Calculations on a N$_{O}$-H$_{i}$ pair in monoclinic HfO$_{2}$ (#14) (on the O site with 3 Hf neighbours at a mean 2.08 Å, net spin 1 μB at charge +3 and 0 μB at charge +2, in a metastable form at charge +3) with HSE06 hybrid DFT (remark: it has rearranged away from the named sites; one charge is never the lowest (negative U); the pair isn't bound at some charges; the host also self-traps holes; from an extrapolated curve; such barriers missed their lab check, and real ones can be far lower) yield a Marcus capture barrier (hole capture at charge +2) of 0.12 eV.
With HSE06 hybrid DFT, we obtain for a Pt$_{Si}$ center in Si (net spin 0 μB at charge +2 and 1 μB at charge +1) (remark: such barriers missed their lab check, and real ones can be far lower) a Marcus capture barrier (electron capture at charge +2) of 1.80 eV, a classical capture barrier from the configuration-coordinate curves (hole capture at charge +1) of 0.02 eV and a Marcus capture barrier (hole capture at charge +1) of 0.02 eV.